* HfZr4C4 in P-1: r²SCAN E_f -0.97 eV/atom
* ordered HgTe0.25Se0.5S0.25 in I-42m, #121: r²SCAN E_f -0.22 eV/atom
* FeNb3Se6 in P6322: r²SCAN calculated band gap 0.00 eV
* AuCu3-type YTl3 in Pm-3m, #221: r²SCAN mass density 11.01 g/cm³, energy relative to the most stable decomposition products -22 meV/atom, energy of cohesion 2.89 eV/atom, density of states at the Fermi level 0.49 per eV per atom
* Ca2(O2)F2 in C2/m, #12: Boltzmann equation in r²SCAN off-diagonal fraction κ_OD/κ_L at room temperature (BTE, r2SCAN) 4.34 %, κ_L,max/κ_L,min (r2SCAN, 300 K) 1.27, smallest principal value of the lattice thermal conductivity tensor at room temperature calculated with the r²SCAN functional 8.25 W/m·K, mean relative phonon linewidth at room temperature (r2SCAN) 1.9 %, directionally averaged lattice thermal conductivity κ_L at room temperature from the r2SCAN phonon BTE 9.50 W/m·K
* TiP-type zirconium monophosphide: r²SCAN λ⟨ω²⟩ (r2SCAN, with any SOC correction) 178 meV², logarithmic average phonon frequency ω_log 21.2 meV
* NdCoGe in P4/nmm, #129: r²SCAN (remark: 4f moments left out) site magnetic moment (max.) 1.50 μ_B, volume magnetization μ_0M 0.00 T, magnitude of the spin polarization at the Fermi level 0.00 %, energetic preference for ferromagnetism over the lowest-lying alternative ordering -32 meV per magnetic atom
* TaBO4 in I41/amd, temperature: 300, mass of: Ta, mass: 45.0: Boltzmann equation in the hybrid HSE06, with Ta's mass set to 45 proportion of lattice thermal conductivity due to interband phonon tunnelling at room temperature (Boltzmann transport, HSE06, modified mass for one element) 1.06 %, relative contribution of four-phonon processes to the scattering of heat-carrying modes at room temperature, from the HSE06 Boltzmann transport equation with the atomic mass of one element modified 2.2 %, 50% heat accumulation mean free path Λ_50 at room temperature from the Boltzmann transport equation (HSE06, mass substitution on one element) 87.3 nm, a-axis lattice thermal conductivity at room temperature (BTE, HSE06, atomic mass of one element modified) 53.44 W/m·K, κ_ph,b (300 K, HSE06 BTE, modified mass for one atomic species) 53.44 W/m·K, c-axis lattice thermal conductivity κ_l at room temperature from Boltzmann transport with the HSE06 hybrid functional and a modified mass for one element 77.56 W/m·K